Crystal & System & Functional & sum of the sphere-projected local magnetic moments on the GeHSiCl$_{3}$ at 18.39 fs [μB] & sum of the sphere-projected local magnetic moments on the GeHSiCl$_{3}$ at 35.99 fs [μB] & sum of the sphere-projected local magnetic moments on the GeHSiCl$_{3}$ at 55.79 fs [μB] & sum of the sphere-projected local magnetic moments on the GeHSiCl$_{3}$ at 90.99 fs [μB] & sum of the sphere-projected local magnetic moments on the GeHSiCl$_{3}$ at 126.19 fs [μB] & sum of the sphere-projected local magnetic moments on the GeHSiCl$_{3}$ at 137.19 fs [μB] \\
\hline
(100) face of Si$_{0.5}$Ge$_{0.5}$, 2×1 reconstructed and covered with one hydrogen per dimer atom, after gaining 3.3 HCl units per square nanometer & recoil ejection of GeHSiCl3 from the surface, GeHSiCl$_{3}$ launched outward along the surface normal as a whole with 9.963 eV, one trajectory, 1 Ge-Ge and 1 Ge-Si bonds to the substrate, Ge 3.46 Å under the highest atom, 1.22 nm² surface cell, 0 K & r2SCAN molecular dynamics & 0.00 & 0.00 & 0.00 & 0.00 & 0.14 & 0.20 \\